DFT results

Formula  Space group  System  Functional  Remark  Result
Mo-Ru compound MoRu  Pmma, orthorhombic  -  HSE06  doubtful  mean Fermi velocity ⟨v_F⟩ 4.981 10⁵ m/s
Pd-Au-Sn compound PdAuSn₂  P3̄m1, trigonal  -  rMS-RPBEl  doubtful  mean Fermi velocity ⟨v_F⟩ 9.672 10⁵ m/s
La-Y-Cu compound LaYCu₂  Fm3̄m, cubic  -  MS-B86bl  doubtful  mean Fermi velocity ⟨v_F⟩ 3.902 10⁵ m/s
Fe-Pd-Pt compound FePdPt₂  P4/mmm, tetragonal  uniaxially strained by -0.75% along [110]  LAK  doubtful  mean Fermi velocity ⟨v_F⟩ 4.345 10⁵ m/s; spin polarization P close to the Fermi level -53.62 %
HfCu2Zn  P4/mmm  on the lattice of HfIr2Zn  PBEsol  doubtful  mean Fermi velocity ⟨v_F⟩ 3.691 10⁵ m/s
vulcanite CuTe  Pmmn, orthorhombic  -  r2SCAN+D3(BJ)  -  mean Fermi velocity ⟨v_F⟩ 7.609 10⁵ m/s
silver indium selenide AgInSe₂  P3m1, trigonal  -  LDA  doubtful  mean Fermi velocity ⟨v_F⟩ 2.371 10⁵ m/s
SrSbAs  P3m1, trigonal  -  HSE06  doubtful  mean Fermi velocity ⟨v_F⟩ 5.697 10⁵ m/s
Cd-La-Au-Ga compound CdLaAuGa  F4̄3m, cubic  -  HSE06  doubtful  mean Fermi velocity ⟨v_F⟩ 8.850 10⁵ m/s
B2 MnPd  Pm-3m  +2.4% biaxial strain in the (001) plane  rev-vdW-DF2  not the ground state; doubtful  mean Fermi velocity ⟨v_F⟩ 5.542 10⁵ m/s
SrAlLaIn  P4mm  -  HSE06  doubtful  mean Fermi velocity ⟨v_F⟩ 5.717 10⁵ m/s
Mg-Cu-Pd compound MgCuPd₂  P4/mmm, tetragonal  -  MS1  -  mean Fermi velocity ⟨v_F⟩ 7.105 10⁵ m/s